r2SCAN+rVV10 run on acetylacetone (enol) adsorbed on β-Si3N4(10-10) with 4.5 NH2 and 4.5 NH per nm², coverage 0.76 per nm², intact (remark: not checked against measurements; at best metastable, as a reacted form is lower in r2SCAN+rVV10) finished: adsorption energy E_ads (negative = exothermic) = -0.84 eV
RPBE-D3//r2SCAN+rVV10 run on SF6 adsorbate on bixbyite Y2O3(111) bearing 3.1 bridging F per nm² from fluorination, molecularly adsorbed at 0.52 per nm² (remark: not checked against measurements) finished: adsorption energy E_ads (negative = exothermic) = -0.30 eV